Computed values

An iron substitutional on manganese ($\mathrm{Fe_{Mn}}$) in cubic Sc-Hf-Mn compound ScHfMn$_{4}$ (space group F$\bar{4}$3m) (1 in every 16 substituted) was studied in DFT-PBEsol, where its substitutional energy equals -0.13 eV.
Within LAK, In4AlGaP4Sb2 (space group Cm) (remark: doubtful: it includes the strain energy of another functional's geometry) is found to have an alloy formation enthalpy from the Imm2 parent compounds In$_{2}$AlP$_{2}$Sb and In$_{2}$GaP$_{2}$Sb of -0.020 meV per atom.
The (010) face of monoclinic lanthanum cobalt carbide LaCoC (space group P2$_{1}$/c) (6.2 Å thin film) was studied in DFT-PBEsol, where its IP equals 2.49 eV.
Within RS-DDH, a gallium substitutional on aluminum ($\mathrm{Ga_{Al}}$) in orthorhombic manganese aluminum fluoride MnAlF$_{5}$ (space group Cmcm) (1 in every 6 substituted) is found to have a theoretical largest energy gap near the Fermi level of 8.359 eV, a theoretical occupied-unoccupied gap of 8.359 eV, a M$_{tot}$ per cell of 30 μ_B and a maximum spin magnetic moment on a single atom of 4.682 μ_B.
Within DFT-PBEsol, rhombohedral potassium sodium technetium chloride KNaTc$_{2}$Cl$_{12}$ (space group R$\bar{3}$m) is found to have an average volume per atom of 24.4 Å^3/atom.
A chlorine substitutional on bromine ($\mathrm{Cl_{Br}}$) in rhombohedral cesium thallium bromide CsTlBr$_{2}$ (space group R$\bar{3}$m) (1 in every 14 substituted) was studied in SCAN+rVV10, where its theoretical largest energy gap near the Fermi level equals 3.535 eV and its theoretical occupied-unoccupied gap equals 3.535 eV.
Within r2SCAN+D3(BJ), the (010) face of monoclinic Mg2 Se3 Te1 Zn2 (space group Cm) (6.3 Å thin film) is found to have a theoretical minimum direct band gap of 2.780 eV.
Within DFT-HSE06, the (110) face of cubic Y-Ir-Ni compound Y$_{2}$IrNi (space group Fm$\bar{3}$m) (9.5 Å thin film) is found to have an E$_{vac}$ − E$_{F}$ of 3.33 eV.
Within DFT-r2SCAN, Cd2Ga8Sb8TeS (space group Pm) is found to have a crystallographic density D$_{x}$ of 5.479 g cm⁻³, a mean nearest-neighbor separation of 2.612 Å, a lattice parameter a of 7.504 Å, a cell parameter along the b axis of 4.355 Å, a cell length c of 17.94 Å and a lattice parameter β (conventional cell) of 97.86 deg.
A neutral Ca interstitial in Ca2CoPt3Si4 (space group P-4m2) (30-atom cell) was studied in DFT-r2SCAN (remark: doubtful), where its M$_{tot}$ per cell equals 1.354 μ_B.
Within DFT-r2SCAN, N substituting for O (5-fold site) in Sr2NiPoO6 (space group C2/m) (1 in 18) is found to have a lattice parameter a of 9.796 Å, a cell parameter along the b axis of 5.642 Å, a cell length c of 5.736 Å, a d$_{avg}$ (doped site to nearest atom) of 1.834 Å and a volume change per atom of 0.331 %.
An indium substitutional on magnesium ($\mathrm{In_{Mg}}$) (site 1 of 3) in modified spinel magnesium orthosilicate (1 in every 8 substituted) was studied in DFT-PBEsol, where its substitutional energy equals 5.64 eV.
orthorhombic Pd-W compound PdW$_{15}$ (space group Cmmm) (intermediate pair) was studied in r2SCAN+SOC (remark: doubtful: it includes the strain energy of another functional's geometry), where its energy change ΔE on forming the pair from isolated defects equals -0.046 eV.
A neutral lead monovacancy ($\mathrm{V_{Pb}}$) (site 1 of 4) in triclinic Pb7 S1 Te6 (space group P$\bar{1}$) (28-atom supercell, referenced to the pure elements) was studied in rev-vdW-DF2 (remark: doubtful: it includes the strain energy of another functional's geometry), where its ΔE$_{f}$ equals 2.16 eV.
The (110) face of orthorhombic SbPS$_{4}$ (antimony thiophosphate) (space group C222$_{1}$) (10.9 Å thin film) was studied in DFT-HSE06, where its mean nearest-neighbor separation equals 2.109 Å, its film thickness (nucleus to nucleus) equals 9.319 Å and its smallest interatomic separation equals 1.968 Å.
Within r2SCAN+rVV10, NaBa2RuO6 (space group Fm-3m) (remark: doubtful: it includes the strain energy of another functional's geometry) is found to have a formation energy from the elements of -2.10 eV/atom.